Within rVV10, tetragonal Np2Ni2In (space group P4/mbm) (remark: not the ground state) is found to have a density of states within about 0.2 eV of the Fermi level of 2.043 states/eV per atom, a spin polarisation near the Fermi level of 65.52 % and a largest spin moment on one atom of 3.433 μB.
Within mTASK, Ga2Ge2O7 (space group C2/c) is found to have a theoretical band gap of 4.85 eV.
Within DFT (PBEsol), hexagonal VNiGa(11-20) (space group P-6m2) (10.1 Å slab) is found to have a surface energy of 2.23 J/m2.
Within MACE-MPA-0 (machine-learned potential), the (010) surface of Cu2Ni3Sn2 (space group Cm) (9.7 Å film) is found to have a surface energy of 1.04 J/m2.